Simulation summary

| Compound | System | Functional | Remark | Calculated mean energy of the majority-spin Te p level in the gap (above the valence band edge) [eV] | Calculated bottom of the majority-spin Te p level in the gap (above the valence band edge) [eV] | Calculated top of the majority-spin Te p level in the gap (above the valence band edge) [eV] | Filling of the majority-spin Te p level in the gap [%] | Share on Te of the majority-spin Te p level in the gap [%] |
|---|---|---|---|---|---|---|---|---|
| AlN:Te (P63mc, [Te] = 3.0×10²¹ cm⁻³, 6.25% of N sites) | periodically repeated neutral dopants, lattice constants fixed at the undoped r2SCAN values, no SOC | r²SCAN | not checked against measurements; the structure may be peculiar to so small a cell | 0.84 | 0.52 | 1.33 | 100 | 48 |